With r2SCAN, we obtain for the 119Sn Mössbauer resonance in hexagonal Mg4Ir2InSn (P-6m2, no. 187) an isomeric shift of Sn referred to CaSnO3 or SnO2 of 1.66 mm/s, a Mössbauer quadrupole splitting of tin of -2.60 mm/s, a Sn-site Vzz of 31.4 ×10²¹ V/m² and an electric field gradient asymmetry η at the tin nucleus of 0.00.
Calculations on the 119Sn Mössbauer resonance in tetragonal BaPdInSn2 (I4mm, no. 107) with r2SCAN yield an isomeric shift of Sn referred to CaSnO3 or SnO2 of 2.19 mm/s, a Mössbauer quadrupole splitting of tin of -1.46 mm/s, a Sn-site Vzz of 16.6 ×10²¹ V/m² and an electric field gradient asymmetry η at the tin nucleus of 0.59.
Calculations on the 119Sn Mössbauer resonance in monoclinic SnH3F9 (Cc, no. 9) with r2SCAN+rVV10 yield an isomeric shift of Sn referred to CaSnO3 or SnO2 of -0.23 mm/s, a Mössbauer quadrupole splitting of tin of 1.66 mm/s, a Sn-site Vzz of -18.2 ×10²¹ V/m² and an electric field gradient asymmetry η at the tin nucleus of 0.79.
With r2SCAN, we obtain for the 119Sn Mössbauer resonance in orthorhombic K4Zn2SnGe (Amm2, no. 38) an isomeric shift of Sn referred to CaSnO3 or SnO2 of 1.94 mm/s, a Mössbauer quadrupole splitting of tin of 0.18 mm/s, a Sn-site Vzz of -2.11 ×10²¹ V/m² and an electric field gradient asymmetry η at the tin nucleus of 0.31.